compound	space group	system	functional	remark	result
β-phase Si₃N₄(0001) covered by 6.0 OH and 6.0 NH per nm²	-	reaction O-H* + MoO2Cl2 → O-MoO2Cl* + HCl at a full inhibitor layer of bis(dimethylamino)dimethylsilane (bound by SiMe2(NMe2)2 + H* → SiC4H12N* + C2H7N; 2.0 per nm²), less one molecule per cell,, 1.50 nm² cell	optB88-vdW//r²SCAN+rVV10	not checked against measurements; the slab has a lower form	transition-state energy relative to the separated reactants 0.01 eV; E_a from the adsorbed state 0.99 eV; reaction energy from the separated reactants to the adsorbed products -0.75 eV; overall energy change of reaction from isolated reactants to isolated products -0.19 eV
SiC	P63mc	recoiling Si atom, 4H polytype, on one of the polytype's inequivalent sites, bonded to 4 C, 192-atom cell at 0 K, kicked along [1 -0.01 -0.99 -0.23], 4° from pointing at a bonded neighbour, on a line that passes 0.1 Å from the C atom 1.9 Å ahead, one trajectory after a recoil of 20.6 eV	r²SCAN molecular dynamics	-	PKA displacement at t = 3.78 fs 0.44 angstrom; PKA displacement at t = 5.7 fs 0.62 angstrom; PKA displacement at t = 7.75 fs 0.77 angstrom; PKA displacement at t = 11.5 fs 0.92 angstrom; PKA displacement at t = 16.66 fs 1.01 angstrom; PKA displacement at t = 25.39 fs 1.03 angstrom
amorphous InGaZnO4 of low density (5.53 g/cm³)	-	In atom (bonded to 5 O; 3.45 Å from the defect) at interstitial H (charge -1; as H on metal; nearest metals Ga at 1.5 Å, Ga at 2.5 Å, Zn at 2.8 Å, Ga at 3.3 Å and Ga at 3.4 Å)	r²SCAN	such values missed their lab check, which had only other elements; a learned potential made the glass; usually not the lowest form at this charge; includes a lasting rearrangement of the glass	indium-115 quadrupolar coupling C_Q 225 MHz; quadrupole asymmetry parameter η 0.84
gas-phase dissociative electron attachment e⁻ + HfCl(NMe2)3 → Hf(NMe2)3 + Cl⁻	-	-	ωB97M-V//ωB97X-D3(BJ)	not checked against measurements	thermochemical threshold E_th(0 K) 2.15 eV